[r2SCAN meta-GGA] GeSi11 (P3m1), neutral H interstitial, 48-atom cell (remark: doubtful: the moment doesn't fit the electron count, so bands are partly filled on this k-mesh): M_tot per cell = 0.556 μB, maximum site-projected spin moment = 0.071 μB